First-principles data

DFT (r2SCAN) predicts that CsNa2Cl3·2H2O (C2/c, no. 15) has a hull distance of 0.0 meV/atom, a cohesive energy Ec of 3.41 eV/atom and a mass density of 2.55 g/cm^3.
DFT (r2SCAN) gives Sn2(PO4)Cl (stannous chlorophosphate) (Ama2, no. 40) a hull distance of 0.0 meV/atom, a cohesive energy Ec of 4.66 eV/atom, a mass density of 4.28 g/cm^3 and a formation enthalpy with spin-orbit coupling of -1.834 eV/atom.
DFT (r2SCAN) gives MgWO4 (magnesium wolframate) (P2/c, no. 13) a hull distance of 51 meV/atom, a cohesive energy Ec of 6.11 eV/atom, a mass density of 6.19 g/cm^3 and a formation enthalpy with spin-orbit coupling of -2.594 eV/atom. Measurements on it find a density of 6.89 g/cm³ and a formation enthalpy of -1515.9 kJ/mol (298.15 K, emf).
DFT (r2SCAN) gives GeSi2S6 (C2/c, no. 15) a hull distance of 64 meV/atom, a cohesive energy Ec of 4.01 eV/atom and a mass density of 2.59 g/cm^3.